DFT results

Cd_Ag (site 1 of 2) in Ba2Ag in P31m (sublattice concentration 1/9) was studied in r2SCAN, where its energy of substitution equals -0.27 eV.
BaRhPdSb2 in P4/nmm was studied in r2SCAN+D3(BJ)+SOC, where its mean density of states in a window of roughly ±0.2 eV centred on EF equals 0.530 states/eV per atom.
Zn3Se2Te in Cc was studied in HSE06, where its shortest interatomic distance d_min equals 2.468 Å.
Mo_Bi in BaBi2O6 in Fddd (sublattice concentration 1/8) was studied in SCAN+rVV10 (remark: doubtful: it includes the strain energy of another functional's geometry), where its energy of substitution equals -5.02 eV.
A (100)-oriented film of Ca2Cu2Ga (~8 Å thick, outermost Ca replaced by Cd) was studied in PBEsol, where its mean nearest-neighbour distance equals 2.619 Å, its thickness t measured between outermost atomic centres equals 6.346 Å and its distance from a substituted site to the nearest host atom in the film equals 2.764 Å.
Within EAM (force field), AgCu in R-3m is found to have an atomic volume of 14.8 A^3/atom.
Within HSE06, the (010) surface of In2PAs in Pmn21 (thickness t = 17.0 Å) is found to have a calculated E_gap of 1.29 eV.
A sheet of MgTe in R-3m (2 layers) was studied in r2SCAN+D3(BJ), where its cleaving energy equals 0.22 J/m2.
The (110) surface of Ti4PdS8 in I-4m2 (thickness t = 9.9 Å) was studied in HSE06 (remark: doubtful: it includes the strain energy of another functional's geometry), where its surface formation energy equals 0.32 J/m2.
Within HSEsol, Ag3VS3Se in R3m is found to have a calculated E_gap of 1.68 eV.
Co substituting for Ge in A15 Nb3Ge in Pm-3n (1 in 8) was studied in r2SCAN, where its energy of substitution equals 1.53 eV.
The (001) surface of YIr4Ga6 in I-42m (9.2 Å film) was studied in PBEsol, where its mean density of states in a window of roughly ±0.2 eV centred on EF equals 0.524 states/eV per atom.